crystal, symmetry, functional, colour CIELAB (L*), colour CIELAB (a*), colour CIELAB (b*), colour CIELAB (C*)
intermetallic Sc3ZrPt12, P4/mmm, DFT (r2SCAN), 81, 0.00, -3, 3
AgTe2S, Cm, r2SCAN+rVV10, 81, -2, -2, 3
Sr3Cu2In9, Immm, DFT (r2SCAN), 83, 0.00, -2, 2
intermetallic Sc4Pd2PtAu, R-3m, DFT (r2SCAN), 71, 9, 30, 31
Sc4GaN2S, P-6m2, DFT (r2SCAN), 69, -4, 3, 5
intermetallic HfIr2, I4_1/amd, DFT (r2SCAN), 78, 1, 0.00, 2
intermetallic ScNi2Cu, I4/mmm, DFT (r2SCAN), 81, 1, 3, 3
intermetallic Sr5Ga6, Cmmm, DFT (r2SCAN), 72, 3, 0.00, 3